Calculated properties

Within DFT (PBEsol), cubic rubidium cadmium fluoride (remark: without LO-TO splitting) is found to have an ω_max(Γ) of 407 cm-1.
scheelite-type NaO₄I was studied in PBE0@PBE, where its computed band gap equals 4.69 eV.